BaV3O8 [P21/m], Mn substituting for V (site 1 of 3), 1 in 12
functional: r2SCANh
remark: doubtful: the cell's symmetry or starting geometry may have kept it from a lower structure
calculated gap between filled and empty levels: 0.649 eV

Cd2HgSe3 [I-4m2]
functional: PBEsol
calculated gap between filled and empty levels: 0.000 eV